crystal & symmetry & method & remark & bulk elastic modulus [GPa] \\
\hline
Mn3FeAl4 & P4/mmm & DFT-PBEsol & - & 161 \\
Nb$_{2}$ReZn & P4/mmm, no. 123 & PET-OMat-S (machine-learned potential) & - & 179 \\
Sn2PtS3Se3 & Cm & rVV10 & - & 40 \\
V$_{3}$FeO$_{6}$ & R3, no. 146 & DFT-PBEsol & doubtful: it relaxed to a cell whose proportions differ from the given one's by over 8% & 206 \\